Computed values

HSE06-D3(BJ)//r²SCAN+rVV10 with a ωB97M-V cluster correction run on α-cristobalite SiO2(101) with 4.9 Si-H per nm², etch step (*O)3SiH + HF(g) + NH3(g) → (*O)3SiF + H2(g) + NH3(g) (HF replacing H, with NH3 as the proton's relay), in-plane cell area of 1.63 nm² (remark: r2SCAN+rVV10 missed its lab check on barriers; a higher saddle may lie on the way; the saddle covers only a later part of the step) finished: barrier height ΔE‡ above the adsorbed pre-reaction complex = 0.76 eV, ETS (relative to separated reactants) = -0.07 eV
HSE06-D3(BJ)//r²SCAN+rVV10 with a ωB97M-V cluster correction run on otherwise H-terminated Si(001)-(2×1) with rebonded SB steps, reaction Cl* + H* → HCl(g) (recombinative desorption) at the two atoms of the upper terrace's last dimer (Si-Cl and Si-H), surface supercell of 4.73 nm² (remark: r2SCAN+rVV10 missed its lab check on barriers; a bare dimer is flat rather than buckled in some state) finished: activation energy = 2.83 eV, Ea,rev (from adsorbed products) = 0.00 eV